First-principles data

crystal	space group	method	K0 [GPa]
IrPt3	P4/mmm, #123	PET-OMAD-S (machine-learned potential)	285